{"formula": "ordered Cd0.2Zn0.8S", "sg": "No. 119", "xc": "DFT-LDA", "remark": "doubtful: it includes the strain energy of another functional's geometry", "heat of formation [eV/atom]": -0.77}
{"formula": "Zr2GeSiO8", "sg": "I-4", "xc": "DFT (PBE)", "remark": "doubtful: it includes the strain energy of another functional's geometry", "heat of formation [eV/atom]": -2.76}
{"formula": "phenacite-type Ge3N4", "xc": "r²SCAN+D3(BJ)", "remark": "doubtful: it includes the strain energy of another functional's geometry", "heat of formation [eV/atom]": -0.21, "measured": "Ge3N4 (phase not stated): formation enthalpy = -15.1 kcal/mol (298 K)"}
{"formula": "ordered In0.75Al0.25P", "sg": "No. 25", "xc": "WC", "remark": "doubtful: it includes the strain energy of another functional's geometry", "heat of formation [eV/atom]": -0.31}